First-principles data

| Compound | System | Theory | Remark | Result |
|---|---|---|---|---|
| Cu (fcc)/CaSi2 (R-3m) interface in the (111)/(11-20) orientation | bottom-up sequence, lattice matching 12:1 (surface cells), largest strain 1.4%, in-plane rotation of close-packed rows 1° per successive crystal | r2SCAN + Landauer transport | this method missed its lab check on sharp joins of pure metals; an idealized interface; sensitive to the cell, as the crystal has few channels | RA 5.88 fΩ m²; average electron reflection coefficient, incident from the bottom Cu 90.0 %; R̄ (incident from the upper CaSi2) 41.1 %; G/A (Landauer) 0.1115 ×10¹⁵ S/m² |
| (212) twin boundary in C11b MoSi2 | - | PBEsol + Landauer transport | the same calculation in r2SCAN missed its lab check on pure metals' clean boundaries; sensitive to the cell, as the crystal has few channels | RA 11.2 fΩ m²; mean electron reflection probability 60.6 %; G/A (Landauer) 0.05402 ×10¹⁵ S/m² |
| RuAl (CsCl type) (1 0 0) APB, Al-rich, displacement vector 1/2[1 -1 1] | - | LAK + Landauer transport | the same calculation in r2SCAN missed its lab check on pure metals' clean boundaries | RA 1.88 fΩ m²; mean electron reflection probability 70.3 %; G/A (Landauer) 0.3737 ×10¹⁵ S/m² |
| the bcc Mo(110) / 7.1 H atoms per nm² / bcc Mo(110) junction | listed from the bottom up, close-packed rows parallel | r2SCAN + Landauer transport | this method missed its lab check on sharp joins of pure metals; an idealized interface | RA 0.247 fΩ m²; mean electron reflection probability 22.2 %; G/A (Landauer) 0.9006 ×10¹⁵ S/m² |